| Formula | Case | Method | Remark | Result |
|---|---|---|---|---|
| atomic F on the tetragonal WSi$_{2}$(112) surface terminated by Si | the most weakly bound atom of an adsorbed layer of 9.7 F atoms/nm² (8 per cell), with the others left on the surface, most stable site | rev-vdW-DF2 | metastable, as a structure with another adatom moved lies lower | F local vibrational mode (LVM) frequency, lowest of three, host frozen 122 cm⁻¹; wavenumber ν̃ of the second highest of three localised fluorine vibrations in a static lattice 202 cm⁻¹; highest of the three vibrational frequencies of F (host atoms fixed) 623 cm⁻¹ |
| atomic fluorine incorporated interstitially just below the Al-terminated (100) facet of RuAl | the most weakly bound atom of an adsorbed layer of 5.6 F atoms/nm² (4 per cell), with the others left on the surface, most stable site 2.15 to 4.3 Å deep | rev-vdW-DF2 | - | F local vibrational mode (LVM) frequency, lowest of three, host frozen 268 cm⁻¹; wavenumber ν̃ of the second highest of three localised fluorine vibrations in a static lattice 329 cm⁻¹; highest of the three vibrational frequencies of F (host atoms fixed) 406 cm⁻¹ |
| F in-diffusion saddle point at the (111)-oriented Cu surface | the most weakly bound atom of an adsorbed layer of 5.9 F atoms/nm² (3 per cell), with the others left on the surface, between its most stable site up to 2.15 Å deep and that 2.15 to 4.3 Å deep | rev-vdW-DF2 | rough, as the saddle is mainly a motion of other atoms; the saddle leads to a state with a displaced host atom | vibrational wavenumber of F in the frozen host (lower of two modes normal to the path) 203 cm⁻¹; vibrational wavenumber of F in the frozen host (upper of two modes normal to the path) 314 cm⁻¹ |
| subsurface interstitial F under the Ti(0001) surface | 1.9 F atoms/nm², most stable site up to 2.15 Å deep | rev-vdW-DF2 | magnetic, but relaxed without spin | F local vibrational mode (LVM) frequency, lowest of three, host frozen 301 cm⁻¹; wavenumber ν̃ of the second highest of three localised fluorine vibrations in a static lattice 327 cm⁻¹; highest of the three vibrational frequencies of F (host atoms fixed) 329 cm⁻¹ |